Compound & Space group & Method & Result \\
\hline
Ca$_5$Sb$_3$O(100) & I4/mcm, no. 140 & DFT (r2SCAN) & surface energy 0.63 J/m² \\
MnZnGe(001) & P4/nmm, no. 129 & DFT (r2SCAN) & work function 4.46 eV \\
Na$_2$Bi$_4$O$_7$(10$\bar{1}$) & C2/c, no. 15 & DFT (r2SCAN) & surface energy 0.30 J/m² \\
Zr$_2$GeTe & R3m, no. 160 & DFT (r2SCAN) & calculated band gap 0.00 eV \\